Calculations on trigonal Li2Ga2Ge2Si10Se2S (space group P-3m1) with HSE06 yield a calculated smallest valence-to-conduction band separation at the same k-point of 1.29 eV.
Calculations on rhombohedral InGaO3 (space group R3m) with r2SCAN yield a formation energy per atom of -2.0 eV per atom.
With r2SCAN, we obtain for TaVHgC (space group P-3m1) a total magnetic moment per atom of 0.0 Bohr magnetons per atom.
Calculations on tetragonal HoB4 (space group P4/mbm) with r2SCAN yield an average volume per atom of 10 Å^3/atom.
With r²SCANh, we obtain for triclinic Li4Pr4OsMo7O32 (space group P1) a formation energy per atom of -2.4 eV per atom.
Calculations on monoclinic Li2Ba2SrCaSi2N6 (space group Cc) with r2SCAN yield a total magnetic moment per atom of 0.0 Bohr magnetons per atom.
With r2SCAN, we obtain for tetragonal Cr3SnN (space group P-4m2) a D_calc of 6.92 g/cm³, an energy relative to competing phases of 103 meV atom⁻¹, an atomization energy per atom of 3.94 eV per atom and an electronic density of states at the Fermi level N(EF) of 0.55 per eV per atom.
With SCAN, we obtain for interstitial H in rhombohedral SrLaAlGeO6 (space group R3) a change in total magnetization of the cell upon insertion of one H atom of 1 μ_B.